At the derived from a calculation of effective masses (r²SCAN on HSE06+D3's structure, without spin-orbit coupling) level, HfSe2S [P21/m] shows a lightest in-plane electron effective mass (r2SCAN) of 0.10 mₑ and a r²SCAN intralayer electron mass anisotropy ratio (heaviest/lightest direction) of 62.3.

According to derived from a calculation of effective masses (r²SCAN on HSE06+D3's structure, without spin-orbit coupling), lanthanum triiodide (LaI3) [Cmcm] has a lightest in-plane electron effective mass (r2SCAN) of 1.03 mₑ and a r²SCAN intralayer electron mass anisotropy ratio (heaviest/lightest direction) of 1.1.